Q: What does r2SCAN on r2SCAN+rVV10 geometries give for a surface Si atom (bonded to 3 O, and to O of the adsorbate; 1.3 Å below the adsorbate-free surface's top heavy atom) beside reacted benzaldehyde (inserted into a surface Si-O bond) on amorphous SiO2 with a surface OH density of 4.1 nm⁻² (θ = 0.69 nm⁻²) (remark: one small patch, and a learned potential made the glass; the surface is metastable, as it has a lower form; other products may be lower)?
A: The ground-state Bader charge of Si is 3.22 e and the Si Bader charge (core-hole state, incl. hole charge) is 3.48 e.

Q: What does r2SCAN give for V_N in β-N4Si3 in P63/m, #176 (charge +3, on the N site with 3 Si at 1.73 Å, atom: Si with 3 N at 1.66 Å, 2.4 Å from the defect)?
A: The ground-state Bader charge of Si is 2.96 e and the shift in the QTAIM atomic charge of Si from its value in the defect-free crystal is -0.12 e.

Q: What does r2SCAN on r2SCAN+rVV10 geometries give for a surface Si atom (bonded to 3 Si, and to Cl of the adsorbate; 0.4 Å below the adsorbate-free surface's top heavy atom; one of 2 alike) beside intact adsorbed TaCl5 on clean Si(100)-p(2×2) with buckled dimers (θ = 0.85 nm⁻²) (remark: partly dissociated, with a bond stretched by over 18%; at best metastable, as a reacted form is lower)?
A: The ground-state Bader charge of Si is 0.24 e and the Si Bader charge (core-hole state, incl. hole charge) is -0.67 e.

Q: What does r2SCAN give for F on O's site next to F on O's site in Si2N2O in Cmc21 (charge 0, atom: Si with 1 F at 1.75 Å, 3 N at 1.78 to 1.99 Å and 1 Si at 2.45 Å, 1.2 Å from the defect)?
A: The ground-state Bader charge of Si is 2.52 e and the shift in the QTAIM atomic charge of Si from its value in the defect-free crystal is -0.61 e.

Task: estimate the r2SCAN on r2SCAN+rVV10 geometries result for a Si atom (bonded to 3 H and N) of intact adsorbed SiH3(NiPr2) on amorphous Al2O3 surface with F at an areal density of 7.2 atoms/nm² (θ = 0.90 nm⁻²) (remark: one small patch, and a learned potential made the glass; the surface is metastable, as it has a lower form; a bond of the surface opens).
Answer: ground-state Bader charge of Si 2.71 e, Si Bader charge (core-hole state, incl. hole charge) 1.95 e and core-hole-induced increase in the adsorbate's Bader electron count (overestimates CT) 0.10

Q: What does r2SCAN on r2SCAN+rVV10 geometries give for a surface Si atom (bonded to 3 Co and 3 Si, and to O of the adsorbate; 0.1 Å below the adsorbate-free surface's top heavy atom) beside intact adsorbed Mo(CO)6 on adsorbate-free CoSi2(111) cut to expose an intact Si-Co-Si sandwich layer (θ = 0.91 nm⁻²) (remark: at best metastable, as a reacted form is lower)?
A: The ground-state Bader charge of Si is 1.13 e and the Si Bader charge (core-hole state, incl. hole charge) is 0.24 e.

Task: estimate the r2SCAN on r2SCAN+rVV10 geometries result for a Si atom (bonded to N and 3 C) of intact adsorbed SiMe3(NEt2) on pristine Ru(0001) (θ = 0.99 nm⁻²) (remark: the hole is probably overscreened in this small cell).
Answer: Si Bader charge (core-hole state, incl. hole charge) 2.04 e and core-hole-induced increase in the adsorbate's Bader electron count (overestimates CT) 0.45

Task: estimate the r2SCAN result for a nearest-neighbor F_C–B_C pair in 4H-CSi (4H polytype, charge 0, on the C site with 4 Si at 1.89 Å, atom: Si with 2 C at 1.88 Å and 1 B at 1.97 Å, 2.0 Å from the defect).
Answer: ground-state Bader charge of Si 1.88 e and shift in the QTAIM atomic charge of Si from its value in the defect-free crystal -0.85 e

Task: estimate the r2SCAN on r2SCAN+rVV10 geometries result for a surface Si atom (bonded to 4 Ni and Si, and to Br of the adsorbate; 0.1 Å above the adsorbate-free surface's top heavy atom) beside reacted HBr (split into Br (on Si) and H (on Si)) on clean NiSi(010) slab (Miller indices referred to the Pnma cell with b shortest) (θ = 0.89 nm⁻²) (remark: the thin slab distorts; the surface is metastable, as it has a lower form; other products may be lower).
Answer: ground-state Bader charge of Si 0.78 e and Si Bader charge (core-hole state, incl. hole charge) -0.08 e

Task: estimate the r2SCAN on r2SCAN+rVV10 geometries result for a Si atom (in C3H9Si; bonded to 3 C, and to O of the surface) of reacted SiMe3Cl (split into C3H9Si (on O) and Cl (on In)) on amorphous InGaZnO4 with a surface OH density of 6.9 nm⁻² (θ = 0.86 nm⁻²) (remark: one small patch, and a learned potential made the glass; the surface is metastable, as it has a lower form; other products may be lower).
Answer: ground-state Bader charge of Si 2.88 e, Si Bader charge (core-hole state, incl. hole charge) 2.18 e and core-hole-induced increase in the adsorbate's Bader electron count (overestimates CT) 0.22

Q: What does r2SCAN on r2SCAN+rVV10 geometries give for a surface Si atom (bonded to 2 Si and 4 Ti, and to Si of the adsorbate; 0.1 Å below the adsorbate-free surface's top heavy atom; one of 2 alike) beside intact adsorbed SiH2Cl2 on clean (001) face of TiSi2 in the C54 structure (θ = 0.64 nm⁻²) (remark: the thin slab distorts; the surface is metastable, as it has a lower form; at best metastable, as a reacted form is lower)?
A: The ground-state Bader charge of Si is -0.50 e and the Si Bader charge (core-hole state, incl. hole charge) is -1.10 e.

Q: What does r2SCAN on r2SCAN+rVV10 geometries give for a Si atom (in SiH2; bonded to 2 H, and to 4 Mo of the surface) of the adsorbed product of the step SiH2Cl* → SiH2* + Cl* (earlier: SiH2Cl2 dissociates at its bond to Cl) on pristine Mo(110) (θ = 0.89 nm⁻²) (remark: the product may have lower forms)?
A: The ground-state Bader charge of Si is 0.69 e, the Si Bader charge (core-hole state, incl. hole charge) is -0.12 e and the core-hole-induced increase in the adsorbate's Bader electron count (overestimates CT) is 1.21.

Task: estimate the r2SCAN result for a Si atom (bonded to 4 O at 1.60 to 1.68 Å; 3.1 Å into the amorphous SiO2 from the electrode's outer plane) in a stack of amorphous HfO2/amorphous SiO2 stack sandwiched between TiN(001) electrodes with 1.7 additional oxygen atoms/nm² (remark: one small model of the interface).
Answer: ground-state Bader charge of Si 3.34 e and on-site electron population difference, core-hole state minus ground state, in bands within ~1 eV of EF 0.00

Q: What does r2SCAN give for a vacancy of Ge in zinc-blende SiGe in F-43m (an ordered alloy, charge 0) (remark: metastable, as the same atoms form a lower defect)?
A: The Bader charge on a single Si atom at 2.0 Å from the defect centre is 0.22 e, the average partial charge from Bader analysis of 3 silicon atoms 2.1 Å away from the defect center is 0.21 e, the average partial charge from Bader analysis of 2 germanium atoms 3.6 Å away from the defect center is -0.24 e, the average partial charge from Bader analysis of 2 germanium atoms 3.7 Å away from the defect center is -0.25 e, the average partial charge from Bader analysis of 8 germanium atoms 3.9 Å away from the defect center is -0.35 e and the Bader charge on a single Si atom at 4.7 Å from the defect centre is 0.36 e.